First-principles data

Crystal	Space group	Functional	ρ [g/cm^3]	Decomposition energy (negative if stable) [meV/atom]	Cohesive energy Ec [eV atom⁻¹]	D(EF) [per eV per atom]
Gd2IrPtH4	Amm2	r2SCAN	11.52	33	4.53	0.22
LiNbB4	Immm	PBE	4.42	32	6.04	0.20
BaHg2Pb2	I4/mmm	r2SCAN	9.97	-16	2.16	0.35
CaSbBr	P4/nmm	r2SCAN+rVV10	4.90	-13	3.69	0.12